First-principles data

Formula	System	Functional	Calculated band-gap energy [eV]
Ni2AuCu8	(001) film, about 11 Å thick (on the ordered crystal's own axes)	hybrid DFT (HSE06)	0.00